compound & symmetry & method & result \\
\hline
MgPdZn & Imma & r²SCAN & Im ε_inter at ħω = 0.5 eV 81; Im ε_inter at ħω = 0.75 eV 46; Im ε_inter at ħω = 1 eV 29; Im ε_inter at ħω = 1.25 eV 22; Im ε_inter at ħω = 1.5 eV 14; Im ε_inter at ħω = 2 eV 11 \\
Pd3Au4Zn4 & Immm & r²SCAN & Im ε_inter at ħω = 0.5 eV 95; Im ε_inter at ħω = 0.75 eV 47; Im ε_inter at ħω = 1 eV 27; Im ε_inter at ħω = 1.25 eV 19; Im ε_inter at ħω = 1.5 eV 13; Im ε_inter at ħω = 2 eV 8.2 \\
Y4Mg3In & R-3m & r²SCAN & Im ε_inter at ħω = 3 eV 12; Im ε_inter at ħω = 5 eV 5.3 \\
Sc2PdAl3 & R-3m & r²SCAN & Im ε_inter at ħω = 3 eV 8.6; Im ε_inter at ħω = 5 eV 13 \\
Ti4Mo3Ni & Pmmm & r²SCAN & Im ε_inter at ħω = 0.5 eV 119; Im ε_inter at ħω = 0.75 eV 69; Im ε_inter at ħω = 1 eV 53; Im ε_inter at ħω = 1.25 eV 34; Im ε_inter at ħω = 1.5 eV 23; Im ε_inter at ħω = 2 eV 21 \\
Pd2ZrAl & P63/mmc & r²SCAN & Im ε_inter at ħω = 0.5 eV 29; Im ε_inter at ħω = 0.75 eV 30; Im ε_inter at ħω = 1 eV 21; Im ε_inter at ħω = 1.25 eV 14; Im ε_inter at ħω = 1.5 eV 11; Im ε_inter at ħω = 2 eV 11 \\
LiPt7 & Fm-3m & r²SCAN & Im ε_inter at ħω = 3 eV 9.6; Im ε_inter at ħω = 5 eV 4.6 \\
Mn3P & I-4 & r²SCAN & Im ε_inter at ħω = 0.5 eV 66; Im ε_inter at ħω = 0.75 eV 43; Im ε_inter at ħω = 1 eV 33; Im ε_inter at ħω = 1.25 eV 30; Im ε_inter at ħω = 1.5 eV 26; Im ε_inter at ħω = 2 eV 20 \\
NaCd6F12 & R-3 & r²SCAN & Im ε_inter at ħω = 3 eV 0.03; Im ε_inter at ħω = 5 eV 0.02 \\
Mg3Ir2PtIn3 & P-62m & r²SCAN & Im ε_inter at ħω = 0.5 eV 79; Im ε_inter at ħω = 0.75 eV 61; Im ε_inter at ħω = 1 eV 36; Im ε_inter at ħω = 1.25 eV 30; Im ε_inter at ħω = 1.5 eV 17; Im ε_inter at ħω = 2 eV 11 \\
Pt4B & Ccce & r²SCAN & Im ε_inter at ħω = 3 eV 9.8; Im ε_inter at ħω = 5 eV 7.7 \\
AgCuSn2Te4 & Fmm2 & r2SCAN+rVV10 & Im ε_inter at ħω = 0.5 eV 7.4; Im ε_inter at ħω = 0.75 eV 7.7; Im ε_inter at ħω = 1 eV 9.5; Im ε_inter at ħω = 1.25 eV 8.8; Im ε_inter at ħω = 1.5 eV 6.8; Im ε_inter at ħω = 2 eV 6.8 \\
Ru2ZnB & Cmcm & r²SCAN & Im ε_inter at ħω = 3 eV 17; Im ε_inter at ħω = 5 eV 9.5 \\
Ca2Sn2As3 & C2/m & r2SCAN+rVV10 & Im ε_inter at ħω = 3 eV 14; Im ε_inter at ħω = 5 eV 7.8 \\
Sc4SnC2Sb & P-6m2 & r²SCAN & Im ε_inter at ħω = 3 eV 9.5; Im ε_inter at ħω = 5 eV 7.6 \\
CoGaGe2 & Cmcm & r²SCAN & Im ε_inter at ħω = 3 eV 30; Im ε_inter at ħω = 5 eV 13 \\